The band of the symmetric Si-H stretch of SiH3 bonded to Ge (one mode per cell) at the reacting site after the step SiH3Cl(g) → SiH3* + Cl* (at the two atoms of one dimer (bare Ge and bare Ge)) on Si(001)-(2×1) surface terminated with hydrogen except at the reaction site (in-plane cell area of 2.4 nm²) was studied in r²SCAN+rVV10 (remark: the product may have lower forms), where its harmonic vibrational wavenumber ν̃ equals 2203 1/cm, its anharmonic wavenumber estimated from a Morse potential equals 2125 1/cm and its harmonic frequency of the deuterated isotopologue (D replacing H) equals 1567 1/cm.
Within PBEsol, the band of the skeletal bend at C bonded to C and two O (mixed with the skeletal bend at C bonded to C and three F; the lower in wavenumber of 2 such; one mode per cell) at the reacting site after the step OH* + CF3COOH → O2CCF3* + H2O on hydroxylated (-111)-oriented monoclinic HfO₂ surface with 2.3 × 10¹⁴ terminal and 2.3 × 10¹⁴ bridging OH per cm² (in-plane cell area of 1.3 nm²) (remark: such values missed their lab check in r2SCAN+rVV10; the product may have lower forms) is found to have a harmonic vibrational wavenumber ν̃ of 775 1/cm.
Within r²SCAN+rVV10, the band of the symmetric Hf-C stretch of CH bonded to two C and Hf (mixed with the skeletal bend at N bonded to two C and Hf; skeletal bend at HfH bonded to five C, N and O; 2 modes per cell) at the reacting site after the step O-Hf(C5H5)(NMe2)2* → O-HfH(C5H5)(NMe2)* + MeN=CH2 (earlier: HfCp(NMe2)3 binds at O-H and loses NMe2 as HNMe2) on α-cristobalite SiO₂(101) surface with 4.9 single silanol groups per nm² (in-plane cell area of 1.6 nm²) (remark: such values missed their lab check in r2SCAN+rVV10; the product may have lower forms; less sure, as it couples to atoms that were held) is found to have an intensity-weighted mean harmonic frequency of 308 1/cm and a harmonic frequency of the deuterated isotopologue (D replacing H) of 285 1/cm.
Within r2SCAN, the C–Ge complex (C_N–Ge_Si) in beta-silicon nitride in No. 176 (charge -1, C1 symmetry, local vibrational mode: the only one) is found to have an ω_harm of 1196 1/cm and a harmonic frequency with ¹³C substituted for ¹²C at the defect C atom of 1161 1/cm.
Interstitial N (Nᵢ) in alpha-alumina (charge -1, C1 symmetry, local vibrational mode: the 2nd highest of 2) was studied in RPBE at r²SCAN's lattice (remark: its lab check passed, but had no case like this; may lie within the host's longitudinal optical band), where its ω_harm equals 895 1/cm.
gaseous BH2⁻ (triplet, anion of: boron dihydride) was studied in ωB97X-D3(BJ) (remark: a ground state's spin is unsure), where its harmonic frequency 1 of 3 (lowest to highest) equals 937 1/cm, its harmonic frequency 2 of 3 (lowest to highest) equals 2461 1/cm and its harmonic frequency 3 of 3 (lowest to highest) equals 2608 1/cm.
B on Si's site next to interstitial C in 4H-SiC in P63mc (4H polytype, charge -1, Cs symmetry, local vibrational mode: the highest of 3, shared by the defect's B and C) was studied in RPBE at r²SCAN's lattice, where its ω_harm equals 1283 1/cm.
Within PBEsol, the band of the Ge-H stretch of GeH bonded to three Ge (one mode per cell) at the reacting site after the step GeH3* → GeH* + H2(g) (at two bonded surface atoms (Ge-GeH3 and Ge-H)) on otherwise H-covered Ge(110) (1.4 nm² cell) (remark: the product may have lower forms) is found to have a harmonic vibrational wavenumber ν̃ of 2002 1/cm.